Calculated properties

Within AM05, Y3IrO7 (Cmcm) is found to have a N(E) within ~0.4 eV of EF of 0.407 states/eV per atom, a spin polarisation of the electronic states near the Fermi level of -30.02 % and a largest local spin magnetic moment μ_spin of 1.011 μB.
Arsenic replacing copper in NiAs-type SnCu (1-in-16 replacement) was studied in DFT-PBEsol, where its N(E) within ~0.4 eV of EF equals 0.355 states/eV per atom.
Within HISS, a neutral missing zinc atom (next to 8 La) in CaLa2Zn3 (P4/mmm) (24-site supercell) is found to have a N(E) within ~0.4 eV of EF of 0.693 states/eV per atom.
Within N12, CaZn2GaSi (I-4m2) is found to have a N(E) within ~0.4 eV of EF of 0.271 states/eV per atom.